Computed values

Co6Mo7 in R-3m, rhombohedral, ε = +4.5% along [1-100], all other strain components zero
functional: DFT-r2SCAN
calculated band-gap energy: 0.0 eV

silicon(IV) selenide (SiSe2) in Ibam, orthorhombic, under uniaxial strain of -0.75% in the [100] direction
functional: rev-vdW-DF2
remark: doubtful: it relaxed to a cell whose proportions differ from the given one's by over 8%
CBM effective mass: 0.58 mₑ

Al4RhRu2 in R-3m, rhombohedral
functional: DFT-PBEsol
bulk elastic modulus: 172 GPa

MoV2Te6 in C2/m, monoclinic, under uniaxial strain of -0.75% in the [100] direction
functional: r²SCAN+D3(BJ)
cell volume per atom: 25 Å³/atom

Ni8Cd in I4/mmm
functional: WC
D(E) averaged from about 0.2 eV below to about 0.2 eV above E_F: 1.736 states/eV per atom
electron spin polarization in an energy window around E_F: -74.62 %
largest local magnetic moment (spin contribution): 0.559 μ_B

SnW2S5Te in Cm, monoclinic
functional: Hartree-Fock
calculated direct gap E_g,dir: 6.087 eV

ZrSHCl in R3m, rhombohedral
functional: rVV10
heat of formation: -1.5 eV atom⁻¹

YPd2Al in P63/mmc
functional: PET-MAD-S 1.6 (machine-learned potential)
heat of formation: -1.0 eV atom⁻¹

FeV2C2 in Cmc21, orthorhombic
functional: SevenNet-l3i5 (machine-learned potential)
VRH shear modulus G: 86.20 GPa
Young's modulus E in the Hill approximation: 230.3 GPa
Hill-averaged Poisson ratio: 0.336
v_L (polycrystal): 7.338 km s⁻¹
speed of sound (shear waves, polycrystal): 3.649 km s⁻¹
Debye temperature from elastic constants: 579.2 K

Ca4SrBaO6 in C2/m, monoclinic
functional: DFT-HSE06
calculated direct gap E_g,dir: 4.585 eV

Co8Ti in I4/mmm, tetragonal
functional: DFT-r2SCAN
remark: doubtful: it includes the strain energy of another functional's geometry
heat of formation: -0.1 eV atom⁻¹

Al2In3P3As2 in Cm, monoclinic
functional: WC
CBM effective mass: 0.07 mₑ

AlGaMgS3Se in Cc, monoclinic
functional: DFT-HSE06
E − E(P1 ordering): 39.00 meV atom⁻¹

PbCoRh2 in I4/mmm, tetragonal
functional: DFT-PBEsol
cell volume per atom: 15 Å³/atom

CuLaS2 in P63/mmc, hexagonal
functional: DFT-HSE06
heat of formation: -1.6 eV atom⁻¹

YPo in P63/mmc, hexagonal
functional: PET-MAD-S 1.6 (machine-learned potential)
VRH shear modulus G: 28.80 GPa
Young's modulus E in the Hill approximation: 73.19 GPa
elastic tensor component C11: 86.37 GPa
elastic tensor component C12: 31.35 GPa
elastic tensor component C13: 36.46 GPa
elastic tensor component C33: 98.99 GPa